Computed values

crystal & case & functional & remark & mean static electronic polarizability ⟨α⟩ [Å3] \\
\hline
gaseous ZnMe(OiPr) & name: isopropoxo(methyl)zinc & ωB97M-V without VV10//ωB97X-D3(BJ) & not checked against measurements & 11.9 \\
gaseous SbOCl3 & name: trichlorooxoantimony & ωB97M-V without VV10//ωB97X-D3(BJ) & not checked against measurements & 12.6 \\
gaseous Ta(NEt2) & name: (diethylamido)tantalum & ωB97M-V without VV10//ωB97X-D3(BJ) & not checked against measurements & 21.0 \\
gaseous MgEt2 & name: diethylmagnesium & ωB97M-V without VV10//ωB97X-D3(BJ) & not checked against measurements & 12.2 \\
gaseous Al(allyl)Me2 & name: (allyl)dimethylaluminium & ωB97M-V without VV10//ωB97X-D3(BJ) & not checked against measurements & 13.5 \\
gaseous Si(NEtMe)(OMe)3 & name: (ethylmethylamino)trimethoxysilane & ωB97M-V without VV10//ωB97X-D3(BJ) & not checked against measurements & 17.4 \\
gaseous BBr3(NCMe) & name: (acetonitrile)tribromoboron & ωB97M-V without VV10//ωB97X-D3(BJ) & not checked against measurements & 16.8 \\
gaseous Mo(NH2)4 & name: tetraamidomolybdenum & ωB97M-V without VV10//ωB97X-D3(BJ) & not checked against measurements & 12.8 \\
gaseous NiF2 & name: nickel difluoride & ωB97M-V without VV10//ωB97X-D3(BJ) & not checked against measurements & 3.47 \\
gaseous WCl5(NHMe2) & name: pentachloro(dimethylamine)tungsten & ωB97M-V without VV10//ωB97X-D3(BJ) & not checked against measurements & 23.2 \\
gaseous PH2(NMe2) & name: (dimethylamino)phosphine & ωB97M-V without VV10//ωB97X-D3(BJ) & not checked against measurements & 9.39 \\
gaseous PH2(SiMe3) & name: (trimethylsilyl)phosphine & ωB97M-V without VV10//ωB97X-D3(BJ) & not checked against measurements & 14.1 \\
gaseous InFCl2 & name: dichlorofluoroindium & ωB97M-V without VV10//ωB97X-D3(BJ) & not checked against measurements & 9.03 \\
gaseous GeH2 & name: germylene & ωB97M-V without VV10//ωB97X-D3(BJ) & not checked against measurements & 5.60 \\
gaseous SnH3Me & name: trihydrido(methyl)tin & ωB97M-V without VV10//ωB97X-D3(BJ) & not checked against measurements & 8.34 \\
gaseous SiCl2(NCMe) & name: (acetonitrile)dichlorosilicon & ωB97M-V without VV10//ωB97X-D3(BJ) & not checked against measurements & 14.0 \\